Computed values

compound	symmetry	case	theory	total spin population on the C atoms [electrons]	total spin population on the Si atoms [electrons]
4H-SiC	P63mc	interstitial C, 4H polytype, charge 0, spin 1, about Cs symmetry	PBEsol on HSE06 geometries	1.54	0.46